DFT results

MACE-MPA-0 (machine-learned potential) gives orthorhombic ordered Cd0.75Zn0.25Te (space group Pmm2) a Debye temperature Θ_D from the average sound velocity of 161.3 K. PBEsol gives orthorhombic Ti2NbSn (space group Ama2) a Debye temperature Θ_D from the average sound velocity of 279.6 K. PBEsol predicts that orthorhombic Al2Ga2P2BiSb (space group Pmm2) has a Debye temperature Θ_D from the average sound velocity of 299.4 K. SevenNet-0 (machine-learned potential) predicts that CsAlC2S3O3 (space group P1) has a Debye temperature Θ_D from the average sound velocity of 278.9 K. SevenNet-l3i5 (machine-learned potential) predicts that monoclinic NbAu4 (space group C2/m) has a Debye temperature Θ_D from the average sound velocity of 125.7 K. PBEsol predicts that NaInTe2 (space group I-42d) has a Debye temperature Θ_D from the average sound velocity of 108.3 K. PBEsol gives tetragonal SrLa2ZnO5 (space group I4/mcm) a Debye temperature Θ_D from the average sound velocity of 374.8 K. PBEsol gives TiNb2MoN4 (space group Pmm2) a Debye temperature Θ_D from the average sound velocity of 780.6 K. AM05 predicts that tetragonal Ag2TeI4 (space group I4/m) has a Debye temperature Θ_D from the average sound velocity of 87.01 K. PBEsol predicts that HfTiMnCo (space group P4mm) has a Debye temperature Θ_D from the average sound velocity of 373.1 K. PET-MAD-S 1.6 (machine-learned potential) gives monoclinic Cs2SrSn2Se2S2 (space group C2/m) a Debye temperature Θ_D from the average sound velocity of 159.8 K. PET-MAD-S 1.6 (machine-learned potential) predicts that orthorhombic Ca2Cl3F (space group Pmn21) has a Debye temperature Θ_D from the average sound velocity of 315.8 K. PBEsol predicts that monoclinic CsTlIn2I4 (space group P2/m) has a Debye temperature Θ_D from the average sound velocity of 102.6 K. PBEsol gives orthorhombic NbVCu8 (space group Cmmm) a Debye temperature Θ_D from the average sound velocity of 382.1 K. PBEsol gives LuGaCO (space group R-3m) a Debye temperature Θ_D from the average sound velocity of 485.0 K. PBEsol gives orthorhombic Zn2N (space group Pnnm) a Debye temperature Θ_D from the average sound velocity of 266.2 K. PBEsol gives orthorhombic Hf2TaWC4 (space group Cmmm) a Debye temperature Θ_D from the average sound velocity of 574.8 K. PBEsol predicts that tetragonal Ga4SiO4 (space group I-4) has a Debye temperature Θ_D from the average sound velocity of 372.0 K. PBEsol gives NbRhAl2 (space group P4/mmm) a Debye temperature Θ_D from the average sound velocity of 479.4 K. HSE06 predicts that rhombohedral Ca2ScBiO6 (space group R-3) has a Debye temperature Θ_D from the average sound velocity of 517.4 K. r2SCAN gives Pd3Cu2Ge (space group Cmmm) a Debye temperature Θ_D from the average sound velocity of 318.9 K. LDA predicts that triclinic CdHgZn2Se3Te (space group P1) has a Debye temperature Θ_D from the average sound velocity of 206.7 K. PBEsol predicts that trigonal B3P2N (space group P3m1) has a Debye temperature Θ_D from the average sound velocity of 1044 K. PBEsol predicts that trigonal TiSi3C4 (space group P3m1) has a Debye temperature Θ_D from the average sound velocity of 770.2 K.